{"compound": "P on Si's site near the interface of SiO2 on the polar faces of 4H-SiC", "system": "2.3 Å into the amorphous SiO2 from interface 2, the C face, (000-1), of 4H-SiC against SiO2, at a site bonded to 1 C + 3 O", "method": "HSE06", "remark": "one site in one model; this method missed its lab check", "isotropic C-13 hyperfine coupling of the atom with the most spin (charge state 0) [MHz]": 106.3}